Calculated properties

At the r²SCAN level, MgPd₉Al₂ (P4/mmm) shows a 450 nm reflectance of 61 %, a 550 nm reflectance of 65 %, a 633 nm reflectance of 62 % and a 650 nm reflectance of 60 %.

At the r²SCAN level, beta-NbPd₃ shows a bulk modulus B_0 of 216 GPa.

At the r²SCAN level, V₁₂Cr (R-3m) shows an electron occupation of the 3d subshell per vanadium atom of 4.0, a barycentre of the filled part of the V 3d band referenced to the Fermi energy of -1.44 eV, an electron occupation of the 3d subshell per chromium atom of 5.3 and a barycentre of the filled part of the Cr 3d band referenced to the Fermi energy of -1.71 eV.

At the r²SCAN+rVV10 level, sodium polonide (Na₂Po) (Fm-3m) shows an energy spacing of the two uppermost valence bands of 0.00 eV.